[DFT-HSE06] monoclinic HfO2, W_Hf center, charge -2, spin 1, about C1 symmetry, nucleus: O with 2 Hf at 2.00 to 2.09 Å and 1 W at 2.03 Å, 2.03 Å from the atom with the most spin (remark: this charge is never the stable one): ¹⁷O HFC principal value A_ii (lowest in magnitude) = -0.89 MHz, oxygen-17 hyperfine interaction tensor eigenvalue with the middle absolute value = 2.41 MHz, largest-magnitude principal value of the ¹⁷O hyperfine tensor = 7.82 MHz, core-polarization contribution to the ¹⁷O isotropic hyperfine coupling constant = 1.93 MHz
[DFT-HSE06] 4H-SiC, O_i–N_i center, 4H polytype, charge +2, spin 1/2, about Cs symmetry, nucleus: O with 1 C at 1.43 Å and 2 Si at 1.71 to 1.74 Å, part of the defect, 2.11 Å from the atom with the most spin: ¹⁷O HFC principal value A_ii (lowest in magnitude) = 1.13 MHz, oxygen-17 hyperfine interaction tensor eigenvalue with the middle absolute value = 1.90 MHz, largest-magnitude principal value of the ¹⁷O hyperfine tensor = -4.80 MHz, core-polarization contribution to the ¹⁷O isotropic hyperfine coupling constant = 1.64 MHz
[DFT-HSE06] wurtzite ZnO (space group P63mc, hexagonal), V_Zn–In_Zn center, charge 0, spin 1/2, about C1 symmetry, nucleus: O with 3 Zn at 2.00 to 2.01 Å, with the most spin: ¹⁷O HFC principal value A_ii (lowest in magnitude) = 70.8 MHz, oxygen-17 hyperfine interaction tensor eigenvalue with the middle absolute value = 70.9 MHz, largest-magnitude principal value of the ¹⁷O hyperfine tensor = -308 MHz, core-polarization contribution to the ¹⁷O isotropic hyperfine coupling constant = 109 MHz
[DFT-HSE06] diamond cubic Si (space group Fd-3m, cubic), O_i–V_Si center, charge +1, spin 1/2, about C2v symmetry, nucleus: O with 2 Si at 1.71 Å, part of the defect, 3.23 Å from the atom with the most spin: ¹⁷O HFC principal value A_ii (lowest in magnitude) = -70.3 MHz, oxygen-17 hyperfine interaction tensor eigenvalue with the middle absolute value = -72.0 MHz, largest-magnitude principal value of the ¹⁷O hyperfine tensor = -76.5 MHz, core-polarization contribution to the ¹⁷O isotropic hyperfine coupling constant = 0.50 MHz
[DFT-HSE06] α-Al2O3 (space group R-3c), interstitial N, charge +1, spin 1, about C1 symmetry, nucleus: O with 4 Al at 1.89 to 1.99 Å, 2.47 Å from the atom with the most spin (remark: a lower, rearranged state exists; the ground state is unsure): ¹⁷O HFC principal value A_ii (lowest in magnitude) = -6.71 MHz, oxygen-17 hyperfine interaction tensor eigenvalue with the middle absolute value = -6.94 MHz, largest-magnitude principal value of the ¹⁷O hyperfine tensor = -16.9 MHz, core-polarization contribution to the ¹⁷O isotropic hyperfine coupling constant = 2.40 MHz
[DFT-HSE06] InGaZnO4 (indium gallium zinc oxide) (space group P2/m, monoclinic), Co_Ga center, Ga and Zn ordered in rows, charge 0, spin 2, about Cs symmetry, nucleus: O with 1 Co at 1.87 Å, 1 Ga at 1.89 Å and 1 Zn at 2.01 Å, 1.87 Å from the atom with the most spin, mean of 2 alike: ¹⁷O HFC principal value A_ii (lowest in magnitude) = -11.8 MHz, oxygen-17 hyperfine interaction tensor eigenvalue with the middle absolute value = -14.8 MHz, largest-magnitude principal value of the ¹⁷O hyperfine tensor = -23.3 MHz, core-polarization contribution to the ¹⁷O isotropic hyperfine coupling constant = 6.54 MHz
[DFT-HSE06] C-type Y2O3, N_O center, charge 0, spin 1/2, about C1 symmetry, nucleus: O with 4 Y at 2.26 to 2.32 Å, 2.94 Å from the atom with the most spin: ¹⁷O HFC principal value A_ii (lowest in magnitude) = -0.43 MHz, oxygen-17 hyperfine interaction tensor eigenvalue with the middle absolute value = -0.56 MHz, largest-magnitude principal value of the ¹⁷O hyperfine tensor = -10.5 MHz, core-polarization contribution to the ¹⁷O isotropic hyperfine coupling constant = 2.54 MHz
[DFT-HSE06] Si2N2O (space group Cmc21, orthorhombic), Ti_Si center, charge -1, spin 1/2, about C1 symmetry, nucleus: O with 1 Si at 1.59 Å and 1 Ti at 1.84 Å, 1.84 Å from the atom with the most spin: ¹⁷O HFC principal value A_ii (lowest in magnitude) = 2.90 MHz, oxygen-17 hyperfine interaction tensor eigenvalue with the middle absolute value = 5.52 MHz, largest-magnitude principal value of the ¹⁷O hyperfine tensor = 8.24 MHz, core-polarization contribution to the ¹⁷O isotropic hyperfine coupling constant = -0.68 MHz
[DFT-HSE06] α-quartz SiO2, Ge_Si–Ge_Si center, charge -1, spin 1/2, about C1 symmetry, nucleus: O with 1 Si at 1.58 Å and 1 Ge at 1.80 Å, 1.8 Å from the atom with the most spin (remark: this charge is never the stable one): ¹⁷O HFC principal value A_ii (lowest in magnitude) = -46.9 MHz, oxygen-17 hyperfine interaction tensor eigenvalue with the middle absolute value = -46.9 MHz, largest-magnitude principal value of the ¹⁷O hyperfine tensor = -56.0 MHz, core-polarization contribution to the ¹⁷O isotropic hyperfine coupling constant = 1.08 MHz
[DFT-HSE06] monoclinic ZrO2 (space group P21/c, monoclinic), Cu_Zr center, charge 0, spin 1/2, about C1 symmetry, nucleus: O with 3 Zr at 2.08 to 2.18 Å and 1 O at 2.38 Å, 2.38 Å from the atom with the most spin: ¹⁷O HFC principal value A_ii (lowest in magnitude) = -4.94 MHz, oxygen-17 hyperfine interaction tensor eigenvalue with the middle absolute value = -5.64 MHz, largest-magnitude principal value of the ¹⁷O hyperfine tensor = -90.6 MHz, core-polarization contribution to the ¹⁷O isotropic hyperfine coupling constant = 24.2 MHz
[DFT-HSE06] rutile (TiO2), H_i–H_i center, charge 0, spin 1, about C1 symmetry, nucleus: O with 3 Ti at 1.87 to 2.03 Å, 5.85 Å from the atom with the most spin: ¹⁷O HFC principal value A_ii (lowest in magnitude) = 0.25 MHz, oxygen-17 hyperfine interaction tensor eigenvalue with the middle absolute value = 3.95 MHz, largest-magnitude principal value of the ¹⁷O hyperfine tensor = 4.92 MHz, core-polarization contribution to the ¹⁷O isotropic hyperfine coupling constant = -0.59 MHz
[DFT-HSE06] argutite (GeO2), N_O center, charge 0, spin 1/2, about C2v symmetry, nucleus: O with 3 Ge at 1.88 to 1.90 Å, 2.47 Å from the atom with the most spin: ¹⁷O HFC principal value A_ii (lowest in magnitude) = 3.00 MHz, oxygen-17 hyperfine interaction tensor eigenvalue with the middle absolute value = 6.09 MHz, largest-magnitude principal value of the ¹⁷O hyperfine tensor = 7.29 MHz, core-polarization contribution to the ¹⁷O isotropic hyperfine coupling constant = 0.29 MHz
[DFT-HSE06] HfZrO4 (hafnium zirconium oxide) (space group Pc, monoclinic), V_O–V_O center, polar orthorhombic phase, Hf and Zr in alternate (001) planes, charge -1, spin 1/2, on the O site with 2 Hf and 2 Zr at a mean 2.19 Å and the O site with 2 Hf and 2 Zr at a mean 2.19 Å, about C1 symmetry, nucleus: O with 2 Hf at 2.04 to 2.13 Å and 1 Zr at 2.16 Å, 3.22 Å from the atom with the most spin (remark: this charge is never the stable one): ¹⁷O HFC principal value A_ii (lowest in magnitude) = -6.06 MHz, oxygen-17 hyperfine interaction tensor eigenvalue with the middle absolute value = -6.28 MHz, largest-magnitude principal value of the ¹⁷O hyperfine tensor = -11.7 MHz, core-polarization contribution to the ¹⁷O isotropic hyperfine coupling constant = 1.21 MHz
[DFT-HSE06] tetragonal SrTiO3 (space group I4/mcm), Cu on Ti's site, charge -1, spin 1, about C1 symmetry, nucleus: O with 1 Ti at 1.88 Å, 1 Cu at 1.99 Å and 3 Sr at 2.65 to 2.73 Å, 1.99 Å from the atom with the most spin, mean of 3 alike (remark: some of the distortion may be the host's own): ¹⁷O HFC principal value A_ii (lowest in magnitude) = -19.5 MHz, oxygen-17 hyperfine interaction tensor eigenvalue with the middle absolute value = -19.5 MHz, largest-magnitude principal value of the ¹⁷O hyperfine tensor = -50.3 MHz, core-polarization contribution to the ¹⁷O isotropic hyperfine coupling constant = 8.23 MHz
[DFT-HSE06] beta-Ga2O3, N_i center, charge 0, spin 1/2, about C1 symmetry, nucleus: O with 3 Ga at 1.83 to 1.97 Å, 3.63 Å from the atom with the most spin: ¹⁷O HFC principal value A_ii (lowest in magnitude) = -6.40 MHz, oxygen-17 hyperfine interaction tensor eigenvalue with the middle absolute value = -6.42 MHz, largest-magnitude principal value of the ¹⁷O hyperfine tensor = -12.5 MHz, core-polarization contribution to the ¹⁷O isotropic hyperfine coupling constant = 1.36 MHz
[DFT-HSE06] bixbyite In2O3 (space group Ia-3, cubic), Si_In–N_O center, charge +1, spin 1/2, on the In site with 6 O at a mean 2.19 Å, about C1 symmetry, nucleus: O with 1 Si at 1.68 Å and 2 In at 2.47 to 2.48 Å, 2.74 Å from the atom with the most spin (remark: this charge is never the stable one): ¹⁷O HFC principal value A_ii (lowest in magnitude) = -2.08 MHz, oxygen-17 hyperfine interaction tensor eigenvalue with the middle absolute value = -2.47 MHz, largest-magnitude principal value of the ¹⁷O hyperfine tensor = -22.5 MHz, core-polarization contribution to the ¹⁷O isotropic hyperfine coupling constant = 5.32 MHz
[DFT-HSE06] HfSiO4 (space group I41/amd, tetragonal), H_i–H_i center, charge -1, spin 1/2, about C2 symmetry, nucleus: O with 1 Si at 1.70 Å and 2 Hf at 2.10 to 2.22 Å, 2.57 Å from the atom with the most spin, mean of 2 alike (remark: this charge is never the stable one): ¹⁷O HFC principal value A_ii (lowest in magnitude) = -11.5 MHz, oxygen-17 hyperfine interaction tensor eigenvalue with the middle absolute value = -11.8 MHz, largest-magnitude principal value of the ¹⁷O hyperfine tensor = -20.8 MHz, core-polarization contribution to the ¹⁷O isotropic hyperfine coupling constant = 2.12 MHz
[DFT-HSE06] beta-Si3N4 (space group P63/m, hexagonal), V_N–O_N center, charge +1, spin 1/2, on the N site with 3 Si at a mean 1.73 Å and the N site with 3 Si at a mean 1.74 Å, about Cs symmetry, nucleus: O with 2 Si at 1.68 Å, part of the defect, 2.38 Å from the atom with the most spin (remark: this charge is never the stable one): ¹⁷O HFC principal value A_ii (lowest in magnitude) = -33.5 MHz, oxygen-17 hyperfine interaction tensor eigenvalue with the middle absolute value = -33.5 MHz, largest-magnitude principal value of the ¹⁷O hyperfine tensor = -45.5 MHz, core-polarization contribution to the ¹⁷O isotropic hyperfine coupling constant = 2.55 MHz